Simulation summary

formula, symmetry, system, theory, remark, result
hexagonal VReTe4 (vanadium rhenium telluride), P-6m2, under 0.5 GPa pressure, optB86b-vdW, -, electronic density of states near the Fermi level (within about 0.2 eV) 0.685 states/eV per atom; near-E_F spin polarization -29.92 %; maximum atom-resolved spin moment 0.807 Bohr magnetons
rhombohedral intermetallic Li2PtPdZn4, R-3m, "ε_[11-20] = -2%, uniaxial", PBEsol, -, electronic density of states near the Fermi level (within about 0.2 eV) 0.295 states/eV per atom; E_strained − E_unstrained 0.889 meV per atom; axial stress under uniaxial loading (tensile positive) 0.061 GPa
trigonal intermetallic PtNiAl3, P3m1, -, r2SCAN, -, electronic density of states near the Fermi level (within about 0.2 eV) 0.193 states/eV per atom
tetragonal KLaNb2Se6 (potassium lanthanum niobium selenide), P4/mmm, -, PBE, doubtful, electronic density of states near the Fermi level (within about 0.2 eV) 0.501 states/eV per atom
tetragonal Ta2CN, P4/mmm, -, PBEsol, -, electronic density of states near the Fermi level (within about 0.2 eV) 0.362 states/eV per atom; mean magnitude of the group velocity on the Fermi surface 9.686 10⁵ m/s
trigonal VZrS2Se2, P-3m1, +3% equibiaxial strain in (0001), PBE+D3(BJ), -, electronic density of states near the Fermi level (within about 0.2 eV) 0.521 states/eV per atom; near-E_F spin polarization 77.25 %; maximum atom-resolved spin moment 1.290 Bohr magnetons; E_strained − E_unstrained 13.97 meV per atom; average of the two in-plane principal stresses (tension taken as positive) 3.471 GPa
monoclinic Ti2PtPdSi4 (titanium platinum palladium silicide), Pm, -3.6% biaxial (100) strain at constant perpendicular cell length, rVV10, -, electronic density of states near the Fermi level (within about 0.2 eV) 0.395 states/eV per atom; E_strained − E_unstrained 46.27 meV per atom; average of the two in-plane principal stresses (tension taken as positive) -13.73 GPa
tetragonal intermetallic Re2Al, I4/mmm, -, LDA, -, electronic density of states near the Fermi level (within about 0.2 eV) 0.448 states/eV per atom; mean magnitude of the group velocity on the Fermi surface 4.937 10⁵ m/s